B2GP-PLYP-D3(BJ)//ωB97X-D3(BJ) gives the gas-phase dissociative ionization e⁻ + Fe(CO)3(NCMe) → Fe(CO)3 + MeCN⁺ + 2 e⁻ (NCMe: acetonitrile) (remark: not checked against measurements; spin-contaminated) a reaction threshold energy from thermochemistry at 0 K of 12.96 eV. LC-ωPBE-D3(BJ)/SMD//B3LYP-D4 predicts that the aqueous cleavage of the Y-O bond of Y(OH)2(H2O)-OSi(OH)3 (a cluster model of a silicate of Y) by water (pure-water hydrolysis, 3 explicit water molecules added) (remark: this method missed its lab check; includes the metal's uptake of water; the metal may hold too few waters; forms with a further bridge, which can be much lower, were left out) has a Gibbs free energy of association of the separated reactants into the reactant complex at 25 °C of -39.6 kJ mol⁻¹, a free energy barrier to Y–O bond breaking measured from the isolated reactants at 25 °C of 5.9 kJ mol⁻¹ and a ΔG of the product complex vs. separated reactants (25 °C) of -22.8 kJ mol⁻¹. HSE06 ΔSCF on r2SCAN geometries gives an O atom (neighbours Ga at 1.83 Å (which has 4 O), Zn at 1.94 Å (4 O), Zn at 2.02 Å (4 O); 3.4 Å from the defect) at an O vacancy (charge 0; the missing O was bonded to 1 Ga and 3 Zn; nearest metals Ga at 1.6 Å, Zn at 1.8 Å, Zn at 2.5 Å, Zn at 2.7 Å and Ga at 3.6 Å) in amorphous Ga-Zn-O with Ga:Zn = 1:1 (remark: not checked against measurements; a learned potential made the glass) an O 1s core-level shift (CLS) from the mean O binding energy in the pristine film of -1.17 eV. HSE06 gives an O atom (bonded to 2 Si at 1.61 Å with an angle of 144°; 5.7 Å into the amorphous SiO2 from the interface) in a stack of SiO2 on Si0.5Ge0.5(001) strained to Si (remark: one small model of the interface; the alloy is an ordered stand-in) an IAO atomic charge of oxygen in the electronic ground state of -0.93 e. ωB97M-V//r2SCAN+rVV10 predicts that the reaction Ti* + SiCl4(g) → [1 Si in Ti's place]* + TiCl4(g) at a top Ti atom (originally bonded to 5 O) on bare r-TiO2(110) (r = rutile) (surface area of 1.15 nm² per cell) (remark: not checked against measurements; sensitive to the slab's thickness) has a calculated reaction energy of the conversion reaction of -0.02 eV. r2SCAN on HSE06 geometries gives V_Si in 4H-SiC [#186] (4H polytype, charge state -2, S = 1, at the quasi-cubic Si site, approximately Cs symmetry) (remark: not fully relaxed) a net unpaired spin on all carbon atoms combined of 1.94 electrons and a net unpaired spin on all silicon atoms combined of 0.06 electrons. r2SCAN predicts that interstitial O in amorphous In2O3 (at a site where it rests at charge 0 as a peroxide ion, with O bonded to In at 2.24 Å, In at 2.37 Å, In at 2.47 Å, and O bonded to In at 2.28 Å, In at 2.29 Å, In at 2.31 Å) (remark: a learned potential made the glass; not checked against measurements, and a related check on crystals missed; a single hole may be bound too weakly; one site in one model) has an effective U of the defect of -0.27 eV. optB88-vdW//rev-vdW-DF2 predicts that Ir(acac)3* → Ir(acac)2* + acac* on O-precovered Ir(111) (5.0 O/nm²) (1.61 nm² cell, acac: acetylacetonate) (remark: the same calculation in rev-vdW-DF2 missed its lab check on clean surfaces' barriers; any barrier to entering the layer is left out; DFT didn't follow the whole path) has a TS energy vs. gas-phase reactant of -0.70 eV. PBE0-D3(BJ)/SMD//B3LYP-D4 predicts that Si–C bond cleavage in the SiC or SiCO cluster model Si(OH)3-C(SiH3)3 by F⁻ in aqueous solution (1 M etchant, 3 more waters treated explicitly, associative channel, distinct from the lowest-lying path found) (remark: this method missed its lab check) has an activation free energy at 25 °C (largest rise from the reactants or any earlier minimum) of 78.5 kJ mol⁻¹. transition-state theory on r2SCAN+rVV10 predicts that the reaction O-[C4H12NSi]* + HfCp(NMe2)3 → O-Hf(C5H5)(NMe2)2* + [C4H12NSi]NMe2 (HfCp(NMe2)3 = (cyclopentadienyl)tris(dimethylamido)hafnium) at a full inhibitor layer of bis(dimethylamino)dimethylsilane (bound by SiMe2(NMe2)2 + H* → SiC4H12N* + C2H7N; 2.1 per nm²), less one molecule per cell, on amorphous SiO2 with 4.1 OH/nm² (1.45 nm² supercell, gas pressure 10 Pa) (remark: not checked against measurements; one patch of a glass that a learned potential made; the reference layer relaxed to a lower form; the slab has a lower form; with estimated vibrations) has a log10 of the net rate per site in s⁻¹ at 150 °C, ignoring competing reactions of -18.9, a log10 of the net rate per site in s⁻¹ at 250 °C, ignoring competing reactions of -15.8 and a log10 of the net rate per site in s⁻¹ at 350 °C, ignoring competing reactions of -13.8. HSE06-D3(BJ)//r2SCAN+rVV10 gives aniline adsorbed on β-Si3N4(0001) with 6.0 Si-H and 6.0 NH per nm² (1.50 nm² cell) (remark: not checked against measurements) a molecular E_ads, negative for exothermic adsorption of -0.75 eV. transition-state theory on optB88-vdW//r2SCAN+rVV10 gives tricarbonyl(trimethylenemethane)ruthenium adsorbed on a full inhibitor layer of butanethiol (bound by BuSH + OH* → C4H9S* + H2O; 3.8 per nm²), less one molecule per cell, on disordered RuO2/Ru(0001) with 3.8 OH nm⁻², a stand-in for ruthenium's native oxide (1.57 nm² supercell, gas pressure 10 Pa) (remark: not checked against measurements; its electronic state is in doubt; one patch of a glass that a learned potential made; the reference layer relaxed to a lower form; with estimated vibrations) a log10 of the equilibrium fractional coverage by the intact molecule at 250 °C, ignoring reactions of -7.5. HSE06 predicts that Rh_Ga in monoclinic InGaZnO4 [#10] (no cation disorder, lowest-energy defect geometry at each charge) (remark: not checked against measurements) has an algebraically smallest eigenvalue of Pij, the elastic dipole tensor, in the +2 charge state with EF at the valence-band edge (positive if the crystal expands) of 4.4 eV, an intermediate principal double-force moment of the defect (elastic dipole, positive = expansive), charge +2, Fermi level at the top of the valence band of 8.0 eV and a largest principal elastic dipole component, q = +2, Fermi level referenced to and set at the VBM (positive sign for lattice dilation) of 11.6 eV. ωB97M(2)//PBE0-D3(BJ) predicts that the gas-phase reaction S(OiPr)2 → S(OH)(OiPr) + propene (remark: not checked against measurements) has a ΔrH(298 K) of 80.6 kJ mol⁻¹. r2SCAN gives an O atom (neighbours Zn at 2.11 Å (which has 4 O), In at 2.14 Å (5 O), In at 2.15 Å (4 O), In at 2.17 Å (6 O); 2.61 Å from the defect) at an O vacancy (charge +1; the missing O was bonded to 1 In and 3 Zn; nearest metals Zn at 1.8 Å, In at 2.0 Å, Zn at 2.5 Å, Zn at 2.8 Å and Zn at 3.7 Å) in amorphous InGaZnO_x (In/Ga/Zn molar ratio 5/1/6) (remark: a learned potential made the glass; it may ionize in a larger cell; this form is never the stable one in HSE06) a s-projected atomic spin population (PAW sphere) of 0.008 electrons and a spin-up minus spin-down p occupancy of the atom's PAW sphere of 0.064 electrons. optB88-vdW//rev-vdW-DF2 gives the reaction AlH2(N(CH3)2)* → AlH2* + N(CH3)2* on Al/Co-terminated CoAl(110) (remark: this method puts whole depositions too far uphill) a reaction energy with each species adsorbed separately of 0.70 eV.